Calculated properties

Compound & Symmetry & Case & Method & Remark & Solution energy (without zero-point energy) [eV] & Solution energy (with zero-point energy) [eV] \\
\hline
TiAl (titanium monoaluminide) & P4/mmm, tetragonal & bound N–vacancy pair, with the vacancy on the Al site,, N coordinated by 1 Al and 4 Ti, vacancy formation energy included, N referenced to N$_2$ gas and removed Al to elemental Al & r2SCAN & not checked against measurements; run without spin, though r2SCAN would give the crystal moments & -0.03 & -0.01 \\